Computed values

hexagonal Ru2Co in P-62m / r²SCAN+rVV10 / volume: 12.3 A^3/atom
cubic LiScC in F-43m / PET-OMAD-S+D3(BJ) (machine-learned potential) / volume: 11.9 A^3/atom
rhombohedral ordered Cd0.2Zn0.8S in R3m / PBEsol+D3 / volume: 20.0 A^3/atom
Nb3Ge5As in C2 / r²SCAN+SOC / volume: 16.2 A^3/atom
orthorhombic Rb2PtP2 in Cmcm / DFT-r2SCAN / volume: 29.1 A^3/atom
rhombohedral ScBiSbInO6 in R3, at 6 gigapascals / DFT-PBEsol / volume: 13.1 A^3/atom
Ca6InGaO2 in Fm-3m, at 4 GPa / r²SCAN+SOC / volume: 21.0 A^3/atom
tetragonal Cd2HgSe3 in P-4m2 / PET-OMat-S (machine-learned potential) / volume: 30.2 A^3/atom
orthorhombic Pd6In3Tl2Ga in Cmmm / DFT-HSE06 / volume: 17.6 A^3/atom
Cs2SrHgCl6 in Fm-3m / DFT (LDA) / volume: 30.5 A^3/atom
monoclinic ordered PbGe1.5Si1.5 in Pm / AM05 / volume: 25.7 A^3/atom
orthorhombic RbKAuAs in Ama2, at 1.5 gigapascals / DFT-r2SCAN / volume: 29.4 A^3/atom